- BaCu2As2, thin (101)-oriented layer, ca. 8 Å thick, in the ordered crystal's own setting: DFT-LDA density of electronic states g(E) within roughly 0.2 eV on either side of the Fermi level 0.477 states/eV per atom